Simulation summary

Task: estimate the PET-OMat-S (machine-learned potential) result for RhPtPb4 [I422].
Answer: G_Hill 18.35 GPa, polycrystalline Young's modulus (Hill) 50.91 GPa, C11 103.4 GPa, C12 69.76 GPa, C13 55.41 GPa and C33 110.1 GPa

Q: What does SevenNet-0 (machine-learned potential) give for Al₃InO₆ [Pc]?
A: The G_Hill is 98.31 GPa, the polycrystalline Young's modulus (Hill) is 252.5 GPa, the maximum zone-centre vibrational frequency of the computational cell is 714.8 1/cm, the ΔH_mix relative to In₂O₃ (Pbcn) and Al₂O₃ (Pbcn) is 37.83 meV atom⁻¹, the VRH Poisson's ratio is 0.284 and the aggregate compressional wave velocity VP is 7.968 km/s.

Task: estimate the PET-OMat-S (machine-learned potential) result for Nb₅TeSeS₂ [Cm].
Answer: G_Hill 61.88 GPa, polycrystalline Young's modulus (Hill) 156.4 GPa, maximum zone-centre vibrational frequency of the computational cell 347.6 1/cm, ΔH_mix relative to Nb₅Se₂S₂ (C2/m) and Nb₅Te₂S₂ (C2/m) 5.984 meV atom⁻¹, VRH Poisson's ratio 0.264 and aggregate compressional wave velocity VP 5.177 km/s

Q: What does PET-OMat-S (machine-learned potential) give for Ge₃C [P6̄m2]?
A: The G_Hill is 41.57 GPa, the polycrystalline Young's modulus (Hill) is 101.6 GPa, the C11 is 100.7 GPa, the C12 is 15.18 GPa, the C13 is 43.70 GPa and the C33 is 178.9 GPa.

Q: What does PET-OMat-S+D3(BJ) (machine-learned potential) give for ZrPI [P3m1]?
A: The G_Hill is 19.09 GPa, the polycrystalline Young's modulus (Hill) is 46.69 GPa, the C11 is 80.73 GPa, the C12 is 15.40 GPa, the C13 is 11.94 GPa and the C33 is 34.26 GPa.

Q: What does MACE-MPA-0 (machine-learned potential) give for InGaAl₂O₆ [Cm]?
A: The G_Hill is 69.62 GPa, the polycrystalline Young's modulus (Hill) is 181.2 GPa, the VRH Poisson's ratio is 0.301, the aggregate compressional wave velocity VP is 7.054 km/s, the transverse elastic wave velocity in the polycrystal is 3.760 km/s and the θD from the mean sound velocity is 557.6 K.

Q: What does MACE-MPA-0 (machine-learned potential) give for ScInO₃ [R3c]?
A: The G_Hill is 71.38 GPa, the polycrystalline Young's modulus (Hill) is 186.7 GPa, the C11 is 274.4 GPa, the C12 is 134.2 GPa, the C13 is 103.9 GPa and the C33 is 234.2 GPa.

Q: What does PET-OMAD-S (machine-learned potential) give for BeZnCdTe₃ [Cc]?
A: The G_Hill is 21.79 GPa, the polycrystalline Young's modulus (Hill) is 56.72 GPa, the maximum zone-centre vibrational frequency of the computational cell is 449.3 1/cm, the ΔH_mix relative to BeZn₂Te₃ (Imm2) and BeCd₂Te₃ (Imm2) is 3.526 meV atom⁻¹, the VRH Poisson's ratio is 0.301 and the aggregate compressional wave velocity VP is 3.670 km/s.

Task: estimate the LDA result for Pb₂Sn₄S₃Se₃ [Pm].
Answer: G_Hill 22.36 GPa, polycrystalline Young's modulus (Hill) 58.83 GPa and VRH Poisson's ratio 0.315

Task: estimate the PET-OMat-S (machine-learned potential) result for AuCu2AsS4 [P-42m].
Answer: G_Hill 19.41 GPa, polycrystalline Young's modulus (Hill) 53.32 GPa, C11 87.84 GPa, C12 63.87 GPa, C13 61.42 GPa and C33 83.46 GPa

Q: What does MACE-MPA-0 (machine-learned potential) give for YTaMo₄ [F4̄3m]?
A: The G_Hill is 50.89 GPa, the polycrystalline Young's modulus (Hill) is 138.9 GPa, the C11 is 228.5 GPa, the C12 is 141.7 GPa, the C44 is 56.59 GPa and the maximum zone-centre vibrational frequency of the computational cell is 197.2 1/cm.

Q: What does MACE-MPA-0 (machine-learned potential) give for Ga₂Al₂N₃P [P3m1]?
A: The G_Hill is 71.12 GPa, the polycrystalline Young's modulus (Hill) is 181.3 GPa, the C11 is 222.7 GPa, the C12 is 82.65 GPa, the C13 is 81.79 GPa and the C33 is 276.5 GPa.

Task: estimate the PET-OMat-S (machine-learned potential) result for Zn5S2Se2Te [I-4m2].
Answer: G_Hill 27.71 GPa, polycrystalline Young's modulus (Hill) 71.53 GPa, C11 102.4 GPa, C12 24.62 GPa, C13 45.02 GPa and C33 78.42 GPa

Q: What does PBE give for Hg₂ZnTe₂S [Cm]?
A: The G_Hill is 16.58 GPa, the polycrystalline Young's modulus (Hill) is 43.85 GPa, the maximum zone-centre vibrational frequency of the computational cell is 274.6 1/cm, the ΔH_mix relative to Hg₂ZnTe₃ (Imm2) and Hg₂ZnS₃ (Imm2) is 17.39 meV atom⁻¹, the VRH Poisson's ratio is 0.323 and the aggregate compressional wave velocity VP is 3.053 km/s.

Q: What does MACE-MPA-0+D3(BJ) (machine-learned potential) give for NaLi5Sb2 [P3m1]?
A: The G_Hill is 23.85 GPa, the polycrystalline Young's modulus (Hill) is 57.44 GPa, the maximum zone-centre vibrational frequency of the computational cell is 391.1 1/cm, the ΔH_mix relative to Na₃Sb (P63/mmc) and Li₃Sb (P63/mmc) is 18.87 meV atom⁻¹, the VRH Poisson's ratio is 0.204 and the aggregate compressional wave velocity VP is 4.504 km/s.

Task: estimate the EAM (force field) result for CsCl-type TaMo.
Answer: G_Hill 86.68 GPa, polycrystalline Young's modulus (Hill) 229.6 GPa, mixing enthalpy (reference states: Mo and Ta, both in space group Im3̄m) -82.66 meV atom⁻¹, VRH Poisson's ratio 0.324, aggregate compressional wave velocity VP 4.923 km/s and transverse elastic wave velocity in the polycrystal 2.511 km/s